Computed values

Formula  Space group  Functional  K0 [GPa]
CsGa19Ge17Te18  R3m, No. 160  r²SCAN+rVV10  16
MgGe2N2  P-3m1, No. 164  r²SCAN+rVV10  56
La-Ir-Zn compound La2Ir2Zn  Immm, No. 71  r²SCAN  108
Sm3B2N4  Immm, No. 71  GGA-PBE  154
RbAuCl2  Pa-3  r²SCAN  10
Heusler ScPd2Al  -  GGA-PBE  130
ThRu2B2 (thorium ruthenium boride)  Fddd, No. 70  r²SCAN  203
HgTlSi7As  R3m, No. 160  r²SCAN+rVV10  44
kesterite-type Cu2ZnSiS4  -  r²SCAN  87
Mo2BH  I4/mcm, No. 140  r²SCAN  295
Cs3HgBr5  I4/mcm  r²SCAN+rVV10  14
Be7B3O7N3  Pmm2, No. 25  GGA-PBE  249
Ir3Se8 (iridium selenide)  R-3, No. 148  r²SCAN  96
CaAu3Ge (calcium gold germanide)  P4/nmm, No. 129  r²SCAN  87
FeSeS  P213  r²SCAN  138
HP-KB3O5  -  r²SCAN+rVV10  70